Simulation summary

formula	space group	case	theory	result	experimental value
tetragonal CN₃NbTi₃	P4mm, no. 99	-	PBEsol	formation energy -1.5 eV/atom	-
vacancy-ordered double perovskite Cl₆Cs₂Ge	-	with the lattice vectors of Cs₂SnCl₆	PBEsol+D3(BJ)	calculated band gap 2.0 eV	-
β-cristobalite O₂Si	I-42d, no. 122	-	PBEsol	hole mass (harmonic mean over directions) 3.140 m_e	-
antifluorite Na₂S	Fm-3m, no. 225	-	PBEsol	shear modulus (Hill average) 18.30 GPa; Young's modulus (Hill average) 45.57 GPa; elastic constant C11 55.72 GPa; elastic constant C12 16.81 GPa; elastic constant C44 17.57 GPa	C11 81.4 GPa (antifluorite), C12 33.4 GPa (antifluorite), C44 21.3 GPa (antifluorite)